Simulation summary

Q: What does DFT-HSE06 give for interstitial oxygen close to the interface of o-HfO2(100) with amorphous SiO2 (z = 1.2 Å into a-SiO2 (z = 0 at interface 1), nearest bonded atoms 2 O at q = +2, 1 Hf and 1 Si at q = -2) (remark: one site in one model; a metastable level; this method missed its lab check; includes rebonding)?
A: The vertical level for charge -1 → 0 above the VBM of orthorhombic HfO2 is 0.28 eV, the structural relaxation energy after vertical charging, q = -1 to q = 0 is 2.46 eV and the mass-weighted displacement ΔQ between charge states 0 and -1 is 12.1 amu^½ Å.

Task: estimate the DFT-HSE06 result for an O vacancy close to the o-HfO2(100)/a-Al2O3 heterointerface (2.8 Å from interface 2 on the orthorhombic HfO2 side, site coordinated by 4 Hf) (remark: one site in one model; a metastable level; a nearby site is lower; a lower state of another sort isn't counted; this method missed its lab check; includes rebonding).
Answer: vertical level for charge +2 → +1 above the VBM of orthorhombic HfO2 5.21 eV, structural relaxation energy after vertical charging, q = +2 to q = +1 1.42 eV, vertical level for charge +1 → +2 above the VBM of orthorhombic HfO2 2.18 eV, structural relaxation energy after vertical charging, q = +1 to q = +2 1.61 eV and mass-weighted displacement ΔQ between charge states +2 and +1 5.9 amu^½ Å